Relaxed structures from a DFT study of interstitial C near the interface of SiO2 on the polar faces of 4H-SiC (model 3)

They can include metastable forms and reference structures, such as a clean host or a free molecule. Learned potentials proposed many of the starting structures, and made any amorphous part.

A periodic cell (C183H16O124Si238, charge -1, net moment 1 μB), relaxed in HSE06:
561
Lattice="10.6704 11.089 0 -11.524 11.089 0 -0.2774 0.1456 26.3739" pbc="T T T"
C 4.144 4.52 0.596
C 3.295 7.512 0.606
C 3.677 15.547 0.617
C 2.862 18.542 0.584
C 1.968 2.177 0.732
C -0.981 2.98 0.705
C 1.159 5.208 0.741
C -5.576 9.616 0.677
C -11.483 11.128 0.703
C 7.494 11.758 0.692
C -3.492 11.865 0.684
C -6.488 12.609 0.695
C 4.565 12.588 0.741
C 6.702 14.807 0.652
C -4.374 14.853 0.684
C -1.799 5.946 0.78
C -4.788 6.68 0.777
C 6.325 6.718 0.795
C 0.345 8.157 0.808
C -2.568 8.944 0.803
C -8.68 10.397 0.816
C -0.392 11.132 0.764
C 1.518 13.262 0.783
C -1.395 14.091 0.751
C 0.725 16.294 0.762
C -2.223 17.048 0.813
C -0.082 19.245 0.804
C 8.525 8.961 0.856
C 5.497 9.619 0.852
C 2.403 10.406 0.866
Si 9.299 12.306 1.205
Si -7.802 13.85 1.214
Si 0.719 3.477 1.319
Si -2.256 4.212 1.303
Si 2.873 5.752 1.252
Si -6.08 7.916 1.309
Si -6.902 10.871 1.267
Si -1.754 12.342 1.287
Si -4.783 13.112 1.31
Si 6.276 13.079 1.31
Si 3.27 13.818 1.273
Si -2.67 15.325 1.339
Si 5.414 16.034 1.299
Si -5.662 16.075 1.313
Si 2.44 16.806 1.272
Si -0.102 6.439 1.366
Si -3.068 7.178 1.35
Si 5.01 7.928 1.362
Si 2.036 8.653 1.395
Si -0.862 9.428 1.413
Si -3.909 10.158 1.355
Si 4.176 10.865 1.354
Si 0.294 14.576 1.362
Si -0.528 17.535 1.383
Si -3.485 18.285 1.377
Si 1.615 19.73 1.363
Si -1.284 20.525 1.409
Si 7.164 10.119 1.489
Si -9.901 11.624 1.594
Si 1.189 11.622 1.646
C 0.74 3.482 3.215
C -2.248 4.217 3.203
C 2.883 5.722 3.174
C -3.08 7.196 3.233
C -6.086 7.925 3.203
C -3.924 10.143 3.231
C -6.925 10.875 3.186
C 9.281 12.336 3.163
C -1.796 12.353 3.21
C -4.795 13.101 3.2
C 6.291 13.091 3.208
C -7.8 13.846 3.15
C 3.287 13.835 3.193
C -2.668 15.316 3.231
C 5.429 16.045 3.193
C -5.661 16.059 3.205
C 2.458 16.805 3.185
C -0.1 6.443 3.251
C 5.007 7.914 3.253
C 2.039 8.656 3.281
C -0.919 9.412 3.291
C 7.174 10.123 3.332
C 4.157 10.877 3.253
C 0.316 14.578 3.251
C -0.522 17.539 3.265
C -3.504 18.291 3.26
C 1.622 19.743 3.255
C -1.334 20.507 3.293
C -9.911 11.621 3.39
C 1.181 11.621 3.435
Si 2.453 3.991 3.812
Si -0.538 4.719 3.848
Si -3.524 5.454 3.83
Si 4.578 6.195 3.849
Si -4.372 8.416 3.844
Si -5.22 11.373 3.835
Si -3.086 13.588 3.841
Si 8.006 13.576 3.822
Si -6.088 14.335 3.815
Si 5.005 14.326 3.828
Si 2.028 15.081 3.842
Si 4.158 17.288 3.83
Si 0.297 1.775 3.877
Si 1.609 6.93 3.872
Si -1.372 7.681 3.878
Si 6.72 8.4 3.897
Si -7.351 9.158 3.856
Si 3.74 9.15 3.892
Si -2.217 10.639 3.873
Si 8.888 10.636 3.89
Si 5.873 11.369 3.875
Si -8.181 12.13 3.865
Si 2.909 12.126 3.915
Si -0.121 12.872 3.919
Si -0.96 15.818 3.873
Si -3.946 16.552 3.852
Si 1.187 18.025 3.872
Si -1.793 18.779 3.89
Si 0.349 20.965 3.94
Si 0.765 9.873 3.957
C 2.457 3.989 5.721
C -0.529 4.727 5.744
C -3.521 5.462 5.728
C 4.582 6.198 5.743
C -4.375 8.417 5.738
C -5.222 11.372 5.732
C -3.089 13.592 5.739
C 8.009 13.587 5.727
C -6.084 14.334 5.717
C 5.013 14.334 5.726
C 2.033 15.083 5.742
C -3.947 16.553 5.746
C 4.16 17.295 5.728
C 0.315 1.775 5.767
C 1.609 6.938 5.765
C -1.379 7.684 5.768
C 6.719 8.407 5.778
C -7.356 9.165 5.752
C 3.737 9.16 5.78
C 0.758 9.891 5.828
C -2.23 10.637 5.765
C 8.876 10.639 5.779
C 5.872 11.372 5.762
C -8.196 12.126 5.757
C 2.896 12.126 5.793
C -0.11 12.869 5.796
C -0.953 15.823 5.764
C 1.186 18.034 5.765
C -1.803 18.778 5.78
C 0.34 20.982 5.815
Si -2.235 4.23 6.348
Si -4.802 13.101 6.345
Si 5.439 16.062 6.347
Si 0.754 3.501 6.371
Si 2.882 5.706 6.375
Si -0.098 6.452 6.383
Si -3.09 7.188 6.361
Si -6.083 7.927 6.365
Si 5.01 7.919 6.387
Si 2.037 8.656 6.417
Si -0.957 9.403 6.412
Si -3.942 10.138 6.365
Si 7.159 10.136 6.38
Si -6.926 10.887 6.373
Si 4.169 10.884 6.396
Si -9.914 11.635 6.393
Si 1.179 11.633 6.413
Si -1.814 12.364 6.385
Si 9.287 12.365 6.382
Si 6.298 13.101 6.352
Si -7.786 13.854 6.359
Si 3.312 13.856 6.376
Si 0.329 14.596 6.391
Si -2.661 15.323 6.362
Si -5.66 16.059 6.354
Si 2.461 16.803 6.376
Si -0.52 17.548 6.393
Si -3.513 18.276 6.382
Si 1.617 19.752 6.408
Si -1.374 20.497 6.417
C -2.226 4.241 8.231
C -3.085 7.195 8.245
C -4.805 13.1 8.228
C 6.295 13.102 8.233
C -7.793 13.855 8.243
C -2.652 15.33 8.242
C -5.662 16.065 8.238
C 5.435 16.069 8.232
C 0.759 3.506 8.264
C 2.879 5.715 8.265
C -0.093 6.467 8.273
C -6.089 7.928 8.254
C 5.007 7.923 8.27
C 2.032 8.665 8.302
C -0.956 9.411 8.301
C -3.943 10.133 8.252
C 7.159 10.132 8.265
C -6.937 10.887 8.256
C 4.161 10.884 8.272
C -9.92 11.64 8.291
C 1.174 11.637 8.302
C -1.81 12.362 8.258
C 9.291 12.365 8.257
C 3.306 13.857 8.253
C 0.334 14.597 8.277
C 2.456 16.809 8.265
C -0.515 17.56 8.282
C -3.506 18.283 8.261
C 1.609 19.76 8.298
C -1.376 20.503 8.306
Si -4.368 14.834 8.833
Si 6.73 14.837 8.83
Si 2.038 2.278 8.913
Si -0.951 2.998 8.87
Si 4.15 4.481 8.884
Si 1.177 5.231 8.907
Si -1.799 5.972 8.874
Si -4.79 6.707 8.861
Si 6.309 6.704 8.87
Si 3.303 7.429 8.923
Si 0.326 8.187 8.943
Si -2.657 8.908 8.915
Si 5.445 9.649 8.886
Si -5.655 9.653 8.877
Si -8.641 10.399 8.913
Si 2.454 10.395 8.916
Si -0.538 11.139 8.929
Si 10.563 11.143 8.93
Si -3.518 11.864 8.857
Si 7.583 11.865 8.861
Si -6.523 12.62 8.865
Si 4.577 12.621 8.869
Si 1.613 13.366 8.919
Si -1.378 14.085 8.874
Si 3.725 15.574 8.885
Si 0.754 16.324 8.913
Si -2.222 17.061 8.885
Si 2.879 18.524 8.92
Si -0.096 19.281 8.949
Si -3.078 19.998 8.925
C -0.951 2.992 10.748
C -3.936 3.755 10.691
C -4.782 6.715 10.736
C -3.525 11.855 10.727
C 7.576 11.856 10.729
C -6.534 12.623 10.748
C 4.565 12.623 10.748
C -4.363 14.84 10.694
C -5.206 17.8 10.743
C -0.116 0.065 10.84
C 4.142 4.487 10.775
C 1.172 5.241 10.805
C -1.781 5.982 10.758
C 3.295 7.43 10.828
C -2.646 8.902 10.827
C 5.442 9.647 10.765
C -5.659 9.65 10.761
C -8.645 10.408 10.809
C 2.45 10.404 10.803
C -0.546 11.151 10.835
C -9.483 13.379 10.823
C 1.616 13.377 10.822
C -1.377 14.078 10.751
C 3.715 15.579 10.773
C 0.747 16.331 10.809
C -2.205 17.07 10.767
C 2.868 18.523 10.827
C -3.068 19.991 10.835
C 0.332 8.207 10.86
C -0.092 19.3 10.868
Si -2.218 4.247 11.304
Si -5.225 4.986 11.293
Si -4.806 13.108 11.274
Si 6.293 13.11 11.27
Si -2.645 15.333 11.305
Si -5.652 16.072 11.296
Si 0.733 3.519 11.408
Si -3.077 7.156 11.427
Si -6.077 7.92 11.379
Si 5.021 7.917 11.383
Si -3.947 10.137 11.378
Si 7.153 10.137 11.382
Si -6.928 10.893 11.387
Si 4.167 10.89 11.377
Si 1.174 11.648 11.428
Si -9.922 11.652 11.438
Si -1.862 12.38 11.421
Si 9.237 12.383 11.424
Si 0.31 14.605 11.405
Si -3.502 18.245 11.435
Si 2.868 5.702 11.469
Si -0.09 6.477 11.459
Si -9.05 8.7 11.492
Si 2.046 8.697 11.483
Si -0.952 9.436 11.507
Si -7.767 13.868 11.463
Si 3.332 13.87 11.459
Si 2.442 16.793 11.469
Si -0.514 17.568 11.464
Si -1.378 20.529 11.519
C -2.19 4.263 13.125
C -5.245 4.995 13.105
C -4.812 13.09 13.081
C 6.286 13.091 13.076
C -2.618 15.349 13.125
C -5.671 16.081 13.108
C -6.073 7.89 13.249
C 0.702 3.533 13.287
C -3.073 7.11 13.35
C 5.026 7.887 13.251
C -3.959 10.114 13.251
C 7.135 10.115 13.251
C -6.907 10.893 13.273
C 4.181 10.89 13.252
C -9.923 11.692 13.322
C 1.173 11.688 13.305
C -1.919 12.396 13.345
C 9.179 12.401 13.347
C 0.279 14.616 13.281
C 2.862 5.686 13.423
C -0.064 6.497 13.379
C -9.019 8.734 13.428
C 2.079 8.733 13.41
C -7.732 13.879 13.441
C 3.366 13.881 13.43
C 2.432 16.774 13.423
C -0.49 17.586 13.382
C -3.5 18.2 13.359
C -0.944 9.467 13.463
C -1.377 20.562 13.483
Si 0.23 1.814 13.839
Si -2.822 2.663 13.845
Si 4.63 6.147 13.848
Si -4.36 8.355 13.826
Si 6.736 8.36 13.834
Si -5.197 11.429 13.769
Si 5.886 11.426 13.751
Si -0.192 12.894 13.828
Si -3.246 13.75 13.847
Si 4.201 17.237 13.842
Si -0.592 4.776 13.898
Si -3.567 5.269 13.865
Si 3.853 9.17 13.944
Si -8.167 12.123 13.915
Si 2.929 12.124 13.893
Si -5.878 14.397 13.874
Si 5.219 14.396 13.869
Si -1.012 15.858 13.883
Si -3.992 16.358 13.867
Si 2.385 3.928 14.027
Si 1.651 7.012 14.025
Si -1.386 7.693 14.002
Si -7.242 9.17 13.955
Si -2.32 10.664 13.984
Si 8.762 10.678 14.003
Si 1.959 15.01 14.026
Si 1.223 18.096 14.036
Si -1.814 18.781 14.011
Si -10.296 10.008 14.069
Si 0.807 10.004 14.052
C -3.942 3.736 15.082
C -4.366 14.824 15.088
O 0.07 1.914 15.448
O -6.256 5.961 15.448
O -4.39 8.252 15.449
O 5.977 11.641 15.359
O -5.048 11.657 15.383
O -0.342 12.972 15.438
O -0.906 4.871 15.531
O 4.855 5.943 15.455
H -1.409 7.67 15.483
O 6.703 8.264 15.455
O -8.105 11.944 15.538
O 2.984 11.96 15.51
O -1.314 15.932 15.512
H -1.833 18.747 15.493
O -6.864 9.149 15.582
O 4.228 9.155 15.568
O -2.631 10.665 15.618
O 8.421 10.723 15.628
O 2.047 3.661 15.656
O 1.788 7.235 15.654
O -10.09 10.272 15.712
O 1.016 10.261 15.691
O 1.62 14.733 15.655
O 1.353 18.297 15.672
H -3.941 3.721 16.165
H -4.365 14.819 16.172
Si -3.971 11.086 16.447
Si 7.064 11.146 16.448
Si 1 2.694 16.508
Si -5.544 8.738 16.474
Si 5.546 8.764 16.473
Si 0.586 13.746 16.503
Si -9.142 11.293 16.594
Si 1.976 11.274 16.569
Si 4.702 6.065 17.049
Si 4.296 17.133 17.047
Si -0.581 4.945 17.12
Si -1 15.984 17.097
Si 1.878 6.808 17.215
Si 1.45 17.857 17.231
O -4.796 9.94 17.259
O 6.284 9.967 17.26
O 1.271 12.543 17.313
O -9.835 12.58 17.315
O 7.364 12.366 17.418
O 0.022 3.495 17.511
O 0.59 5.946 17.476
O 3.169 5.889 17.458
O -5.878 7.53 17.485
O 5.201 7.548 17.474
O -3.575 12.228 17.494
O -0.419 14.529 17.496
O 0.177 16.967 17.49
O 2.765 16.976 17.483
O 5.129 15.946 17.712
O -8.411 10.593 17.837
O 2.759 10.557 17.759
O -6.03 15.972 17.779
O -2.184 16.59 18.022
O -1.726 5.559 18.091
O 1.876 7.894 18.404
O 1.404 18.951 18.422
O -4.551 14.225 18.9
Si -3.94 12.741 18.96
Si 7.235 12.807 18.962
O 6.731 14.36 18.997
Si 5.389 15.238 19.148
Si -5.828 15.173 19.163
O -0.513 7.759 19.431
Si -8.574 10.603 19.45
Si 2.685 10.576 19.379
Si -1.891 17.364 19.446
O -1.009 18.74 19.424
Si -1.46 6.428 19.47
O 8.776 12.706 19.499
O -7.117 14.286 19.584
O 4.113 14.347 19.573
Si 0.999 8.299 19.722
O -5.013 11.78 19.713
Si 0.483 19.322 19.719
O 3.906 9.612 19.813
O -9.974 9.847 19.832
O 1.248 9.904 19.812
O 6.236 11.892 19.797
O -2.57 12.763 19.819
O -2.926 6.926 19.904
O -7.313 9.717 19.957
O 2.758 12.074 19.988
O -3.339 17.748 20.012
O -8.559 12.101 20.096
O -5.063 5.352 20.207
O -5.496 16.22 20.332
O 5.845 7.754 20.446
O -1.095 16.276 20.359
O -0.774 5.427 20.538
O -5.237 8 20.467
Si -4.315 6.692 20.686
Si 3.536 13.315 20.699
Si -7.76 13.359 20.758
Si -4.75 17.582 20.775
Si 4.91 8.998 20.928
Si -6.352 9.014 21.047
Si -1.686 1.651 21.093
O 1.479 7.718 21.17
O 0.941 18.736 21.171
Si -5.304 11.764 21.319
Si -2.527 12.865 21.424
O -0.886 2.976 21.503
O 5.863 10.145 21.452
Si 6.061 11.801 21.525
O 4.708 12.743 21.606
O 9.838 11.479 21.683
O -6.565 12.716 21.652
O 7.503 12.72 21.724
O 2.532 14.163 21.665
O -8.668 14.3 21.719
O -5.583 10.242 21.795
Si -1.162 15.631 21.836
Si -0.671 4.512 21.859
O -2.162 14.363 21.862
O -7.282 8.141 22.025
O 3.927 8.349 22.043
O -1.444 11.847 22.043
O -3.984 12.414 22.001
O 3.002 5.874 22.112
O 2.367 16.787 22.071
O -3.973 6.477 22.252
Si 2.624 7.451 22.297
Si 2.057 18.36 22.286
O 0.276 15.218 22.409
O -4.413 17.385 22.351
Si 2.374 4.474 22.625
O 0.769 4.621 22.568
Si 1.886 15.321 22.568
O -1.829 16.744 22.791
O -1.811 4.998 22.892
Si 9.686 11.051 23.229
O 6.102 11.64 23.249
O -2.328 9.708 23.276
O -2.557 20.689 23.313
Si -2.959 5.989 23.396
Si -3.264 17.074 23.43
Si -1.597 11.134 23.473
O 2.191 7.793 23.861
O 1.644 18.648 23.864
O -2.24 7.288 24.04
O -11.092 11.099 24.015
O 8.788 12.113 24.025
O -0.124 11.092 24.13
O 2.806 4.329 24.194
Si 7.179 12.35 24.181
O 2.263 15.234 24.162
O -3.035 18.366 24.343
Si -2.919 8.696 24.387
O 7.144 13.955 24.366
O 6.544 8.983 24.534
O -2.5 11.975 24.508
O -3.625 15.895 24.463
Si -3.388 19.916 24.458
O -3.772 5.372 24.635
O -4.521 8.55 24.566
O -6.161 15.379 24.607
O -7.031 8.994 24.679
O -5.08 11.024 24.675
O -4.512 13.476 24.705
O 4.776 14.962 24.678
O 4.184 6.55 24.808
O 4.122 9.329 24.838
O 3.679 17.382 24.769
Si -7.869 7.645 25.048
Si 3.995 4.96 25.111
Si 3.318 7.92 25.075
Si 3.467 15.8 25.108
Si -5.63 9.59 25.202
Si -3.951 12.072 25.211
Si -4.725 14.977 25.198
Si 6.317 15.051 25.164
Si 5.557 9.963 25.411
Si -10.671 11.487 25.517
Si 0.403 11.493 25.591
O 1.394 1.966 25.705
C 6.688 11.526 25.707
O -2.436 9.306 25.8
O -9.333 10.544 25.78
O 1.744 10.558 25.828
O 0.938 13.06 25.755
O -2.835 20.449 25.873
H -1.233 3.167 25.981
H 0.829 5.356 26.017
H -6.748 12.74 25.971
H 4.284 12.716 26.017
H -1.634 14.267 26.028
H 0.389 16.428 26.039
H -2.045 6.123 26.063
H -5.034 6.822 26.059
H 6.059 6.9 26.074
H 0.082 8.322 26.087
H -2.482 17.22 26.098
H -0.37 19.4 26.083
